Simulation summary

According to DFT (r2SCAN), layered perovskite strontium pyroniobate (No. 36) (uniaxial strain ∥ [100]: -1%) has an energy relative to the unstrained cell of 1.010 meV/atom and a uniaxial stress, positive in tension of -2.222 GPa.
At the SevenNet-l3i5 (machine-learned potential) level, Zn<sub>2</sub>Ba<sub>4</sub>PNAs<sub>2</sub> (No. 6) (-0.5% (001) biaxial strain) shows an energy relative to the unstrained cell of 0.224 meV/atom and a mean in-plane stress, positive in tension of -0.239 GPa.
According to SevenNet-l3i5 (machine-learned potential), In<sub>4</sub>NAs<sub>3</sub> (No. 156) (uniaxial strain ∥ [0001]: +1%) has an energy relative to the unstrained cell of 0.723 meV/atom and a uniaxial stress, positive in tension of 0.906 GPa.
According to PET-OMat-S+D3(BJ) (machine-learned potential), KC2N2I (C2/m) (+2% uniaxial strain along [010]) has an energy relative to the unstrained cell of 0.301 meV/atom and a uniaxial stress, positive in tension of 0.149 GPa.
At the DFT (r2SCAN) level, Al<sub>6</sub>Ga<sub>2</sub>N<sub>6</sub>AsP (No. 8) (uniaxial strain ∥ [100]: +3%) shows an energy relative to the unstrained cell of 9.628 meV/atom and a uniaxial stress, positive in tension of 8.092 GPa.
At the PET-OMat-S (machine-learned potential) level, Au<sub>2</sub>Pd<sub>10</sub>SeS (No. 139) (uniaxial [001] strain of +2%, laterally clamped) shows an energy relative to the unstrained cell of 3.666 meV/atom and a uniaxial stress, positive in tension of 3.535 GPa.
According to DFT (r2SCAN), NiPt<sub>7</sub> (No. 225) (uniaxial strain ∥ [111]: -1%) (remark: doubtful) has an energy relative to the unstrained cell of 1.290 meV/atom and a uniaxial stress, positive in tension of -2.658 GPa.
According to MACE-MPA-0 (machine-learned potential), V8Au (I4/mmm) (+2% uniaxial strain along [001]) has an energy relative to the unstrained cell of 2.805 meV/atom and a uniaxial stress, positive in tension of 3.265 GPa.
At the DFT (r2SCAN) level, PtAuAg2 (R-3m) (-1.2% uniaxial strain along [0001]) (remark: doubtful) shows an energy relative to the unstrained cell of 1.219 meV/atom.
At the PET-OMAD-S (machine-learned potential) level, SnPbTeSe (No. 25) (uniaxial strain ∥ [100]: -1%) shows an energy relative to the unstrained cell of 0.311 meV/atom and a uniaxial stress, positive in tension of -0.334 GPa.
At the PET-OMAD-S (machine-learned potential) level, V<sub>2</sub>ZnSe<sub>4</sub> (No. 12) (+1.5% biaxial (001) strain at constant perpendicular cell length) shows an energy relative to the unstrained cell of 4.159 meV/atom and a mean in-plane stress, positive in tension of 2.416 GPa.
At the PET-MAD-S 1.6+D3(BJ) (machine-learned potential) level, kawazulite (Bi<sub>2</sub>Te<sub>2</sub>Se) (uniaxial strain ∥ [11-20]: +1.5%) shows an energy relative to the unstrained cell of 1.004 meV/atom and a uniaxial stress, positive in tension of 0.648 GPa.
At the hybrid DFT (HSE06) level, inverse perovskite InTi<sub>3</sub>N (uniaxial strain ∥ [001]: -0.8%) shows an energy relative to the unstrained cell of -1.962 meV/atom and a uniaxial stress, positive in tension of 4.130 GPa.
At the DFT-PBEsol level, orthorhombic iron disulfide (uniaxial strain ∥ [010]: +1.2%) shows an energy relative to the unstrained cell of 2.506 meV/atom and a uniaxial stress, positive in tension of 4.965 GPa.
According to DFT-PBEsol, a free-standing 2D crystal of Pb<sub>2</sub>SSe (biaxial strain ε<sub>∥</sub> = +0.8%) has an energy relative to the unstrained cell of 1.122 meV/atom and a mean in-plane stress, positive in tension of 0.529 N/m.
At the SevenNet-l3i5 (machine-learned potential) level, Rb<sub>2</sub>KCs<sub>3</sub>O<sub>6</sub> (No. 44) (+1.2% (001) biaxial strain) shows an energy relative to the unstrained cell of 1.069 meV/atom and a mean in-plane stress, positive in tension of 0.556 GPa.
At the SevenNet-l3i5 (machine-learned potential) level, AuY<sub>4</sub>AsSe<sub>2</sub> (No. 10) (uniaxial strain ∥ [010]: -0.8%) shows an energy relative to the unstrained cell of 0.227 meV/atom and a uniaxial stress, positive in tension of -0.361 GPa.
According to PET-OMat-S (machine-learned potential), Mn<sub>2</sub>YbGe<sub>2</sub> (No. 139) (-1.6% (001) biaxial strain) (remark: not the ground state) has an energy relative to the unstrained cell of 5.566 meV/atom and a mean in-plane stress, positive in tension of -3.485 GPa.
According to PET-MAD-S 1.6 (machine-learned potential), B19 PtTi (No. 51) (+2% (100) biaxial strain) has an energy relative to the unstrained cell of 11.45 meV/atom and a mean in-plane stress, positive in tension of 5.537 GPa.
At the PET-OMat-S (machine-learned potential) level, Ni<sub>2</sub>PtMnW<sub>2</sub> (No. 99) (+0.8% (100) biaxial strain) shows an energy relative to the unstrained cell of 1.251 meV/atom and a mean in-plane stress, positive in tension of 0.756 GPa.
At the SCAN level, rock salt strontium oxide (+3% (110) biaxial strain) shows an energy relative to the unstrained cell of 17.79 meV/atom and a mean in-plane stress, positive in tension of 5.378 GPa.
At the DFT (r2SCAN) level, PdRb<sub>2</sub>H<sub>6</sub> (No. 225) (-0.5% (001) biaxial strain) shows an energy relative to the unstrained cell of 0.070 meV/atom and a mean in-plane stress, positive in tension of -0.133 GPa.
At the SevenNet-0+D3(BJ) (machine-learned potential) level, Sc<sub>3</sub>LaO<sub>6</sub> (No. 44) (+1% (010) biaxial strain) shows an energy relative to the unstrained cell of 2.488 meV/atom and a mean in-plane stress, positive in tension of 3.165 GPa.
At the DFT-PBEsol level, MnFeZrGe2 (I-4m2) (+3% biaxial strain in the (110) plane) (remark: doubtful) shows an energy relative to the unstrained cell of 23.38 meV/atom.